Simulation summary

Re2C (P63/mmc), neutral C vacancy, 24-atom cell, C-rich | r2SCAN | energy of formation 1.78 eV
KLiTi4O8 (F-43m), neutral O interstitial, 28-atom cell, from the pure elements | vdW-DF-C09 (remark: doubtful: it includes the strain energy of another functional's geometry) | energy of formation -4.01 eV
GaAlO3 (R32, rhombohedral), neutral V_Ga defect, 40-atom supercell, referenced to the pure elements | PET-OMat-S (machine-learned potential) | energy of formation 8.30 eV
InBAlAs3 (Imm2, orthorhombic), neutral Al_In defect, 30-atom supercell, referenced to the pure elements | PBEsol | energy of formation -0.74 eV
tetrataenite (NiFe), neutral V_Ni defect, Fe-rich case, periodic cell with 32 atoms | MACE-MPA-0 (machine-learned potential) | energy of formation 1.84 eV
ordered Hf0.5Zr0.5O2 (P2_1, monoclinic), neutral Hf_Zr defect, 24-atom supercell, referenced to the pure elements | PET-OMat-S (machine-learned potential) | energy of formation -0.31 eV
NaKCl2 (P4/mmm), neutral Na vacancy, 32-atom cell, from the pure elements | PBE | energy of formation 4.45 eV
3C-SiC (F-43m), neutral C vacancy, 32-atom cell, Si-rich | SevenNet-0 (machine-learned potential) | energy of formation 2.44 eV
ZrSiC2 (Pmc2_1, orthorhombic), neutral C_Si defect, 32-atom supercell, referenced to the pure elements | PET-OMat-S (machine-learned potential) | energy of formation 2.85 eV
MgCd2ZnS4 (P3m1), neutral Cd-on-Zn antisite, under +0.5% of biaxial strain in the (0001) plane, 32-atom cell, from the pure elements | PBEsol | energy of formation 0.20 eV
In2CTe (R3m, rhombohedral), neutral In_Te defect, (0001) biaxial strain ε = -1% (indexed on the ordered crystal's axes), 28 atoms per cell, elemental reference states | PBE+D3(BJ) (remark: doubtful: it includes the strain energy of another functional's geometry) | energy of formation 1.30 eV
SrCaAl2O6 (P4/mmm, tetragonal), neutral V_Al defect, 30-atom supercell, referenced to the pure elements | r2SCAN+D3(BJ) (remark: doubtful: it includes the strain energy of another functional's geometry) | energy of formation 12.27 eV
KZnLaH6 (P3m1, trigonal), neutral V_La defect, 54-atom supercell, referenced to the pure elements | PBE (remark: doubtful: it includes the strain energy of another functional's geometry) | energy of formation 6.02 eV
ScZr (P3m1), neutral Zr vacancy (site 5 of 5), 40-atom cell, Sc-rich | LDA (remark: doubtful: it includes the strain energy of another functional's geometry) | energy of formation 2.51 eV
ScBC (P6_3/mmc, hexagonal), neutral V_B defect, 24-atom supercell, referenced to the pure elements | LDA (remark: doubtful: it includes the strain energy of another functional's geometry) | energy of formation 2.83 eV
perovskite barium zirconium trisulfide, neutral V_S defect (next to 1 Zr), 40-atom supercell, referenced to the pure elements | PBEsol | energy of formation 3.13 eV
zirconium(III) chloride (P6_3/mcm, hexagonal), neutral Cl_i defect, Cl-rich case, periodic cell with 24 atoms | r2SCAN+D3(BJ) | energy of formation -0.91 eV
Ti2CoNiSi2 (Pmn21), neutral Ni-on-Ti antisite (site 2 of 2), 24-atom cell, from the pure elements | PBE | energy of formation 1.69 eV
InGa3Se4 (P3m1), neutral In interstitial, 32-atom cell, from the pure elements | LDA (remark: doubtful: it includes the strain energy of another functional's geometry) | energy of formation 1.39 eV
HfTiVN3 (P3m1, trigonal), neutral v_V defect, 24-atom supercell, referenced to the pure elements | PBEsol | energy of formation 1.95 eV
SnPbGe2Se4 (Pm, monoclinic), neutral V_Pb defect, 32-atom supercell, referenced to the pure elements | PET-MAD-S 1.6 (machine-learned potential) (remark: doubtful: it includes the strain energy of another functional's geometry) | energy of formation 2.46 eV
ordered W0.5Mo0.5Te2 (P-3m1, trigonal), neutral Mo_i defect, 36-atom supercell, referenced to the pure elements | rev-vdW-DF2 | energy of formation 3.03 eV
demicheleite-(Cl) (BiSCl) (Pnma), neutral S vacancy, 24-atom cell, from the pure elements | LDA (remark: doubtful: it includes the strain energy of another functional's geometry) | energy of formation 1.74 eV
ordered Bi2Se1.5Te1.5 (Cm, monoclinic), neutral V_Te defect (site 1 of 3), 30-atom supercell, referenced to the pure elements | PET-OMat-S+D3(BJ) (machine-learned potential) | energy of formation 1.73 eV